First-principles data

CdLi2SiS4 in #82
functional: HSE
calculated electronic band gap: 4.3 eV
measured: CdLi2SiS4 (orthorhombic, Pmn21): band gap 3.76 eV